| Compound | Symmetry | Theory | Wulff shape elongation | Wulff shape flatness | Area fraction of the dominant facet family in the Wulff shape [%] | Weighted surface energy γ̄ (Wulff shape) [J m⁻²] | Nanoparticle formation energy (size 5 nm) [eV/atom] | Equilibrium crystal shape (ECS) sphericity Ψ |
|---|---|---|---|---|---|---|---|---|
| SrIrIn₄ | Pmma | r²SCAN+rVV10 | 1.07 | 1.06 | 35 | 1.059 | -0.280 | 0.96 |
| CsK₄CuAs₂ | P6₃/mmc | r²SCAN+rVV10 | 1.03 | 1 | 38 | 0.311 | -0.374 | 0.89 |
| monoclinic lanthanum orthophosphate | - | r²SCAN | 1.611 | 1.05 | 45 | 0.72 | -3.217 | 0.86 |
| Cd₄BeTe₅ | I4̄ | r²SCAN+rVV10 | 1.01 | 1 | 66 | 0.40 | -0.390 | 0.91 |